Formula  Case  Theory  Result
wz-Al0.83Sc0.17N with a cation-site Y concentration of 12.5%  stress-free, one quasi-random Al34Sc8Y6N48 cell, uniform polarization reversal through the layered hexagonal structure  r2SCAN+rVV10  half the switched polarization along c 110.5 μC cm⁻²; mean anion displacement between the two polarization states, relative to the cations 1.079 Å; effective charge per anion over the polarisation reversal path -3.00 e
wurtzite ZnO with Mg on 50% of the cation sites  (0001) film at +3% biaxial strain, one quasi-random Zn24Mg24O48 cell, uniform polarization reversal through the layered hexagonal structure  DFT-r2SCAN  half the switched polarization along c 64.6 μC cm⁻²
wz-GaN with a cation-site Gd concentration of 16.7%  (0001) film at -2% biaxial strain, one quasi-random Ga40Gd8N48 cell, uniform polarization reversal through the layered hexagonal structure  DFT-PBEsol  half the switched polarization along c 129.7 μC cm⁻²
wz-Al0.67Sc0.33N with a cation-site Gd concentration of 4.17%  stress-free, one quasi-random Al30Sc16Gd2N48 cell, uniform polarization reversal through the layered hexagonal structure  DFT (LDA)  half the switched polarization along c 104.0 μC cm⁻²